1. Na2HgO2 (space group I4/mmm), -1% uniaxial strain along [100]: PBEsol+D3 energy relative to the unstrained cell 0.337 meV/atom, uniaxial stress, positive in tension -0.750 GPa
2. Zn5SSe4 (space group R3m), +1.2% biaxial strain in the (11-20) plane: Stillinger-Weber (force field) energy relative to the unstrained cell 2.350 meV/atom, mean in-plane stress, positive in tension 1.414 GPa
3. In<sub>4</sub>As<sub>2</sub>NP (space group Cm, No. 8), +1% axial strain in the [001] direction: HSE06 energy relative to the unstrained cell 0.393 meV/atom, uniaxial stress, positive in tension 0.692 GPa
4. β-NbNO, +1.5% equibiaxial strain in (010), other strain components zero: r²SCAN+D3(BJ) energy relative to the unstrained cell 8.525 meV/atom, mean in-plane stress, positive in tension 8.249 GPa
5. ordered Sr<sub>0.5</sub>Ca<sub>0.5</sub>Ir<sub>2</sub>Ge<sub>2</sub> (space group Cmmm, No. 65), +1.5% equibiaxial strain in (001), other strain components zero: PET-OMat-S (machine-learned potential) energy relative to the unstrained cell 6.169 meV/atom, mean in-plane stress, positive in tension 3.314 GPa
6. ordered ZrTa<sub>0.5</sub>Nb<sub>0.5</sub>O<sub>4</sub>F (space group P2, No. 3), +2.25% isotropic strain within the (001) plane: GGA-PBEsol energy relative to the unstrained cell 12.47 meV/atom, mean in-plane stress, positive in tension 6.471 GPa
7. beta′-MoO3 (space group P21/c), +2% biaxial strain in the (001) plane, other dimensions held: CHGNet 0.3.0 (machine-learned potential) (remark: doubtful) energy relative to the unstrained cell 5.058 meV/atom, mean in-plane stress, positive in tension 2.733 GPa
8. CuF<sub>3</sub> (space group P6<sub>3</sub>22, No. 182), -3% equibiaxial strain in (10-10), other strain components zero: GGA-PBEsol energy relative to the unstrained cell 13.16 meV/atom, mean in-plane stress, positive in tension -7.022 GPa
9. CuNbO<sub>3</sub> (space group C2/m, No. 12), +2.4% equibiaxial strain in (001), other strain components zero: r²SCAN energy relative to the unstrained cell 6.477 meV/atom, mean in-plane stress, positive in tension 3.179 GPa
10. GeSb2Te4 (space group R3m), +1.5% shear strain between [1-100] and [0001]: rVV10 energy relative to the unstrained cell 0.264 meV/atom, shear stress 0.176 GPa
11. ordered Ga<sub>0.75</sub>Al<sub>0.25</sub>Sb (space group Amm2, No. 38), +2.4% axial strain in the [001] direction: r²SCAN energy relative to the unstrained cell 3.348 meV/atom, uniaxial stress, positive in tension 1.571 GPa
12. ceria (CeO<sub>2</sub>) (space group Fm-3m, No. 225), +0.75% axial strain in the [001] direction: revTPSS energy relative to the unstrained cell 0.619 meV/atom, uniaxial stress, positive in tension 2.222 GPa